According to r²SCAN, F trapped at a vacancy in W in Im-3m (F next to 5 W) has a vibrational energy ħω of F in the fixed host (lowest of three modes) of 19 meV, a vibrational energy ħω of F in the fixed host (middle of three modes) of 19 meV and a vibrational energy ħω of F in the fixed host (highest of three modes) of 40 meV.